* HfAlCuS4 (space group Imma, no. 74): HSE06 with spin–orbit coupling Seebeck coefficient at zero doping and 600 K with 1/τ(E) ∝ DOS(E) -849 uV/K, Seebeck coefficient at zero doping and 900 K with 1/τ(E) ∝ DOS(E) -576 uV/K
* IrSi3P3 (space group P21, no. 4): HSE06 with spin–orbit coupling Seebeck coefficient at zero doping and 900 K with 1/τ(E) ∝ DOS(E) -619 uV/K